Simulation summary

In2BAl2N5 (space group I-4m2, no. 119); DFT-PBEsol; electron effective mass: 0.19 m₀